* La₃YGa₄ (P4/mmm, no. 123), neutral lanthanum vacancy defect (8-fold site), 32-atom cell, from the pure elements: DFT-LDA (remark: doubtful: it includes the strain energy of another functional's geometry) defect formation enthalpy ΔHf 2.85 eV
* Cs2IBr3 (Cm): HSE06 hybrid DFT (remark: doubtful: the cell and its end members may not have kept one structure) mixing enthalpy with respect to C2/m CsBr₂ and C2/m CsI₂ -44.60 meV/atom
* ScHf₂Si₂ (100) (P4/mbm, no. 127), 10.5 Å film: r2SCAN meta-GGA electron work function 3.69 eV
* AgHg2GaSe3S (Cm): HSE06 hybrid DFT volume 26.4 Å³ per atom
* CuGe₂As₃ (Cm, no. 8), selenium-on-arsenic substitution (next to 2 Cu and 2 Ge), 1 in 15: PET-OMAD-S (machine-learned potential) substitution energy E_sub -0.16 eV
* AgSeO₃ (P2₁/m, no. 11): r2SCAN+D3(BJ) lattice parameter along the a axis 3.566 Å, b 5.347 Å, unit-cell parameter c 7.366 Å, calculated density 5.593 g/cm^3, nearest-neighbor distance averaged over all atoms 1.800 Å, interaxial angle β in the conventional cell 96.91 degrees
* Ca₂Zn₃Ga₄Al (P-4m2, no. 115), neutral zinc antisite on the gallium site (site 2 of 3), 40-atom cell, from the pure elements: DFT-LDA (remark: doubtful: it includes the strain energy of another functional's geometry) defect formation enthalpy ΔHf 0.25 eV
* CrRh₂ (010) (Cmcm, no. 63), 20.5 Å film: DFT (PBEsol) surface energy γ 3.16 J/m2
* AuIn2 (I4/mcm): WC calculated Eg 0.00 eV; vs measured: AuIn2 (Fm-3m): band gap 0 eV (a metal, no gap)
* RbMgBO₃ (P2₁3, no. 198), neutral magnesium vacancy defect, 24-atom cell: DFT-LDA total spin moment per cell 2 Bohr magnetons, maximum local spin moment 0.207 Bohr magnetons
* Ca2LuSbO6 (R-3): MACE-MPA-0 (machine-learned potential) volume 13.3 Å³ per atom
* ZrNiAl (P-62m, no. 189), hafnium-on-zirconium substitution, 1 in 9: r2SCAN meta-GGA density of electronic states g(E) within roughly 0.4 eV on either side of the Fermi level 0.493 states/eV per atom